DFT results

Calculations on a Co-on-Ti substitution in rutile (TiO2) (q = -1, S = 2, near-D2h (mmm) point group) with r2SCAN on HSE06 geometries (remark: the ground state is unsure) yield a total cobalt spin population of 3.05 electrons, a total oxygen spin population of 0.86 electrons and a total titanium spin population of 0.08 electrons.